Task: estimate the LDA result for the (001) facet of CrRh2Te4 [#12] (11.8 Å slab).
Answer: calculated band gap 0.0 eV